{"formula": "amorphous In-Ga-Zn oxide (In:Ga:Zn = 1:3:6)", "case": "Zn atom (bonded to 5 O; 3.45 Å from the defect) at an O vacancy holding one H (charge -1; as H on metal; the missing O was bonded to 1 In, 1 Ga and 2 Zn; nearest metals Zn at 1.5 Å, Ga at 1.7 Å, Zn at 2.0 Å, In at 2.6 Å and Ga at 3.5 Å)", "xc": "HSE06 on r2SCAN geometries", "remark": "such values missed their lab check; a learned potential made the glass; metals trap two of the electrons, and in HSE06 such forms are almost never as stable as charge +1", "electric quadrupole interaction constant C_Q(⁶⁷Zn) [MHz]": 13.3}
{"formula": "amorphous oxide with a metal composition of In:Ga:Zn = 2:1:3", "case": "Zn atom (bonded to 4 O; 3.38 Å from the defect) at interstitial H (charge -1; as a hydroxyl; nearest metals Ga at 2.3 Å, Zn at 2.6 Å, Ga at 2.6 Å, In at 2.8 Å and In at 2.8 Å)", "xc": "LAK on r2SCAN geometries", "remark": "such values missed their lab check; a learned potential made the glass; metals trap two of the electrons, and in HSE06 such forms are almost never as stable as charge +1; includes a lasting rearrangement of the glass", "electric quadrupole interaction constant C_Q(⁶⁷Zn) [MHz]": 20.1}
{"formula": "non-crystalline In-Zn oxide of metal composition In:Zn = 1:2", "case": "Zn atom (bonded to 5 O; to 4 O without the defect; 3.92 Å from the defect) at an O vacancy (charge 0; the missing O was bonded to 1 In and 3 Zn; nearest metals Zn at 1.7 Å, Zn at 1.8 Å, In at 2.2 Å, Zn at 2.7 Å and In at 3.0 Å)", "xc": "DFT-r2SCAN", "remark": "such values missed their lab check; a learned potential made the glass; it may ionize in a larger cell; includes a lasting rearrangement of the glass", "electric quadrupole interaction constant C_Q(⁶⁷Zn) [MHz]": 18.2, "electric field gradient asymmetry parameter": 0.31}
{"formula": "non-crystalline Ga-Zn oxide of metal composition Ga:Zn = 1:5", "case": "Zn atom (bonded to 4 O; 3.30 Å from the defect) at an O vacancy with one H 2.6 Å away (charge -1; as H on metal; the missing O was bonded to 1 Ga and 2 Zn; the metals nearest to the vacant site are Zn at 1.4 Å, Zn at 1.5 Å, Zn at 1.8 Å, Ga at 2.5 Å and Zn at 2.9 Å)", "xc": "DFT-r2SCAN", "remark": "such values missed their lab check; a learned potential made the glass; it may ionize in a larger cell; metals trap two of the electrons, and in HSE06 such forms are almost never as stable as charge +1", "electric quadrupole interaction constant C_Q(⁶⁷Zn) [MHz]": -24.1, "electric field gradient asymmetry parameter": 0.56}
{"formula": "amorphous In-Zn oxide (In:Zn = 2:1)", "case": "Zn atom (neighbours O at 1.97, 1.98 and 2.01 Å; H at 1.78 Å; nearest metal Zn at 3.00 Å; 1.78 Å from the defect) at an O vacancy with one H 2.7 Å away (charge -1; as H on metal; the missing O was bonded to 3 In and 1 Zn; the metals nearest to the vacant site are In at 1.5 Å, In at 2.1 Å, Zn at 2.2 Å, In at 2.4 Å and In at 3.7 Å)", "xc": "HSE06 on r2SCAN geometries", "remark": "such values missed their lab check; a learned potential made the glass; it may ionize in a larger cell; metals trap two of the electrons, and in HSE06 such forms are almost never as stable as charge +1", "electric quadrupole interaction constant C_Q(⁶⁷Zn) [MHz]": 23.4, "electric field gradient asymmetry parameter": 0.45}
{"formula": "non-crystalline Ga-Zn oxide of metal composition Ga:Zn = 1:1", "case": "Zn atom (bonded to 4 O; 2.44 Å from the defect) at interstitial H (charge -1; as a hydroxyl; nearest metals Zn at 2.4 Å, Zn at 2.4 Å, Zn at 2.5 Å, Zn at 2.6 Å and Ga at 2.7 Å)", "xc": "HSE06 on r2SCAN geometries", "remark": "such values missed their lab check; a learned potential made the glass; metals trap two of the electrons; includes a lasting rearrangement of the glass", "electric quadrupole interaction constant C_Q(⁶⁷Zn) [MHz]": -17.4}
{"formula": "non-crystalline In-Zn oxide of metal composition In:Zn = 1:1", "case": "Zn atom (neighbours O at 1.93, 1.96 and 2.11 Å; H at 1.70 Å; nearest metal Zn at 2.62 Å; 1.7 Å from the defect) at interstitial H (charge -1; as H on metal; nearest metals Zn at 1.7 Å, Zn at 1.7 Å, Zn at 2.1 Å, In at 3.4 Å and Zn at 3.5 Å)", "xc": "LAK on r2SCAN geometries", "remark": "such values missed their lab check; a learned potential made the glass; usually not the lowest form at this charge; includes a lasting rearrangement of the glass; the sign means little, as η is near 1", "electric quadrupole interaction constant C_Q(⁶⁷Zn) [MHz]": 14.2, "electric field gradient asymmetry parameter": 0.94}
{"formula": "non-crystalline Ga-Zn oxide of metal composition Ga:Zn = 1:2", "case": "Zn atom (bonded to 4 O; to 5 O without the defect; 2.71 Å from the defect) at interstitial H (charge +1; as a hydroxyl; nearest metals Ga at 2.3 Å, Zn at 2.4 Å, Ga at 2.4 Å, Ga at 2.6 Å and Zn at 2.7 Å)", "xc": "DFT-r2SCAN", "remark": "such values missed their lab check; a learned potential made the glass", "electric quadrupole interaction constant C_Q(⁶⁷Zn) [MHz]": 18.1, "electric field gradient asymmetry parameter": 0.76}
{"formula": "amorphous In-Zn oxide (In:Zn = 1:5)", "case": "Zn atom (bonded to 4 O; 2.69 Å from the defect) at an O vacancy holding two H (charge 0; as two H on metals; the missing O was bonded to 2 In and 2 Zn; nearest metals Zn at 1.9 Å, In at 2.2 Å, In at 2.5 Å, Zn at 2.7 Å and Zn at 3.6 Å)", "xc": "DFT-r2SCAN", "remark": "such values missed their lab check; a learned potential made the glass; the sign means little, as η is near 1", "electric quadrupole interaction constant C_Q(⁶⁷Zn) [MHz]": -25.4, "electric field gradient asymmetry parameter": 0.99}
{"formula": "non-crystalline Ga-Zn oxide of metal composition Ga:Zn = 2:1", "case": "Zn atom (bonded to 4 O at 1.90 to 2.04 Å), non-defective cell, melt-quench realization 7", "xc": "LAK on r2SCAN geometries", "remark": "such values missed their lab check; a learned potential made the glass", "electric quadrupole interaction constant C_Q(⁶⁷Zn) [MHz]": 25.2}
{"formula": "amorphous oxide with a metal composition of In:Ga:Zn = 5:1:3", "case": "Zn atom (bonded to 5 O; to 4 O without the defect; 3.44 Å from the defect) at interstitial H (charge -1; as H on metal; nearest metals Zn at 1.7 Å, In at 1.9 Å, Zn at 2.6 Å, In at 3.2 Å and In at 3.3 Å)", "xc": "LAK on r2SCAN geometries", "remark": "such values missed their lab check; a learned potential made the glass; usually not the lowest form at this charge; includes a lasting rearrangement of the glass", "electric quadrupole interaction constant C_Q(⁶⁷Zn) [MHz]": -18.7}
{"formula": "non-crystalline In-Zn oxide of metal composition In:Zn = 1:3", "case": "Zn atom (bonded to 5 O; 3.98 Å from the defect) at an O vacancy with one H 2.2 Å away (charge -1; as H on metal; the missing O was bonded to 1 In and 3 Zn; the metals nearest to the vacant site are Zn at 1.6 Å, In at 1.9 Å, Zn at 2.1 Å, Zn at 2.2 Å and Zn at 3.2 Å)", "xc": "HSE06 on r2SCAN geometries", "remark": "such values missed their lab check; a learned potential made the glass; the structure isn't a minimum in HSE06; it may ionize in a larger cell; metals trap two of the electrons, and in HSE06 such forms are almost never as stable as charge +1", "electric quadrupole interaction constant C_Q(⁶⁷Zn) [MHz]": 17.6}